Simulation summary

vdW-DF3-opt1 gives Cd8S6TeSe in Pm, No. 6 an electron effective mass m* of 0.09 m_0.
DFT (r2SCAN) predicts that NaAlSnS4 in I-4 has an electron effective mass m* of 0.49 m_0.
AM05 gives Ba4O3 in P-43m, No. 215 (remark: doubtful: the gap is so narrow that the bands may be inverted) an electron effective mass m* of 0.27 m_0.